DFT results

LuWF6 (Fm-3m); DFT (PBEsol); volume: 18 Å³/atom
NbW₂Mo₈ (C2/m), +2.4% biaxial strain in the (001) plane; MACE-MPA-0 (machine-learned potential); volume: 16 Å³/atom
Y₃Si₂C₂ (I4/mmm); HISS; volume: 18 Å³/atom
Ag₂B₂SSe₃ (P1), P1 order with 50% unlike pairs; DFT (PBEsol); volume: 18 Å³/atom